Simulation summary

amorphous InGaZnO4, In atom (bonded to 6 O; 3.90 Å from the defect) at interstitial H (charge +1; as a hydroxyl; nearest metals Ga at 2.3 Å, Zn at 2.5 Å, Zn at 2.5 Å, In at 2.6 Å and Zn at 2.7 Å)
functional: HSE06 on r2SCAN geometries
remark: such values missed their lab check, which had only other elements; a learned potential made the glass
¹¹⁵In C_Q: 225 MHz